First-principles data

We ran r2SCAN on Mn3Ga9Si [P63/mmc] and found that its total magnetic moment per atom is 0.00 μB per atom.
When Tl2Ti4O9 [#12] is calculated with r2SCAN, the total magnetic moment per atom is 0.00 μB per atom.
We ran r2SCAN on Li2Ga7 [#160] and found that its total magnetic moment per atom is 0.00 μB per atom.
When Mo11RuSi24 [P1] is calculated with r2SCAN, the total magnetic moment per atom is 0.00 μB per atom.
When YZr3N4 [#221] is calculated with r²SCAN+rVV10, the total magnetic moment per atom is 0.00 μB per atom.
When Y2RuIn [#225] is calculated with r2SCAN, the total magnetic moment per atom is 0.00 μB per atom.
When HfAsS [#71] is calculated with r²SCAN+rVV10, the total magnetic moment per atom is 0.00 μB per atom.
When SrLa2Se4 [#122] is calculated with r2SCAN, the total magnetic moment per atom is 0.00 μB per atom.
When ZnMnTeO6 [#163] is calculated with r2SCAN, the total magnetic moment per atom is 0.00 μB per atom.
When Zn2VO4 [#74] is calculated with r2SCAN, the total magnetic moment per atom is 0.00 μB per atom.
We ran r²SCAN+rVV10 on As2Se2S [#62] and found that its total magnetic moment per atom is 0.00 μB per atom.
When PuI3 [Cmcm] is calculated with r²SCAN+rVV10 (remark: the magnetic order is undecided), the total magnetic moment per atom is 1.25 μB per atom.